Calculated properties

When yttrium sesquioxide (R-3c) is calculated with SevenNet-0 (machine-learned potential), the total energy with respect to the Ia-3 structure is 49.72 meV per atom.

We ran LDA (VWN) on corundum-type In2O3 (R-3c) (remark: doubtful: it includes the strain energy of another functional's geometry) and found that its total energy with respect to the Ia-3 structure is 23.58 meV per atom.

We ran PBE+D3 on La2O3 (P6/mmm) (remark: doubtful: it includes the strain energy of another functional's geometry) and found that its total energy with respect to the Ia-3 structure is 279.2 meV per atom.

We ran RPBE on open-framework elemental silicon (Si24) (Cmcm) and found that its total energy with respect to the Ia-3 structure is -92.53 meV per atom.